Calculations on Sb$_{\mathrm{Be}}$ in bromellite (beryllium oxide) (defect charge of +3) with r²SCAN (remark: its structure depends on the supercell's size) yield a radial distance R of the 3 nearest O atoms from Sb of 1.87 angstrom, a harmonic antimony–oxygen stretch constant for the 3 closest oxygen atoms of 27.5 eV/Å², a Sb–O distance (4th nearest O atom) of 1.93 angstrom, a spring constant along the line from antimony to the 4th closest oxygen atom of 19.2 eV/Å², a Sb–O distance (5th nearest O atom) of 2.09 angstrom and a spring constant along the line from antimony to the 5th closest oxygen atom of 4.9 eV/Å².

Calculations on Sb$_{\mathrm{Zn}}$ in zincite (zinc oxide) (charge state +2, 1 unpaired electron) with HSE06 yield a radial distance R of the 3 nearest O atoms from Sb of 1.98 angstrom, a harmonic antimony–oxygen stretch constant for the 3 closest oxygen atoms of 14.6 eV/Å², a Sb–O distance (4th nearest O atom) of 2.00 angstrom and a spring constant along the line from antimony to the 4th closest oxygen atom of 13.3 eV/Å².